* Hf₃S₄Se₂, Y(Hf) defect in a sheet, 1 in 12: PBEsol (remark: doubtful) work function Φ 6.26 eV
* cubic AuMoTi₂ (110) [Fm3̄m], 11.1 Å film: r2SCAN+SOC work function Φ 4.50 eV
* NbFeIrAl [F-43m], (110) surface, 4.3 Å film: HISS work function Φ 4.68 eV
* monoclinic silver(II,III) oxide (010) [P2₁/c], 4.6 Å film: r²SCAN work function Φ 6.47 eV
* orthorhombic Mo₂NbTa (010) [Cmm2], 6.9 Å film: BEEF-vdW work function Φ 4.84 eV
* monoclinic Sc₅YP₆ (010) [C2/m], 11.3 Å film: r²SCAN work function Φ 4.30 eV
* monoclinic Ir₂Ca₃Ge₄ (010) [C2/m], 4.3 Å film: optB88-vdW work function Φ 3.91 eV
* tetragonal RhRu₄Ti₅ (110) [P4/mmm], 4.3 Å film: r²SCAN work function Φ 4.37 eV
* tetragonal AuPtCa₄ (101) [P4/mmm], 16.2 Å film: LDA work function Φ 2.86 eV
* TiScSi, (001) thin film, about 7 Å thick (on the ordered crystal's own axes), with Zr for the outermost Sc: HSEsol work function Φ 3.27 eV
* tetragonal PtIr₂Ti₃ (110) [P4/mmm], 8.1 Å film: SOGGA work function Φ 4.23 eV
* cubic Sn₂NiLa₆ (111) [Fm3̄m], 17.6 Å film: r²SCAN work function Φ 2.70 eV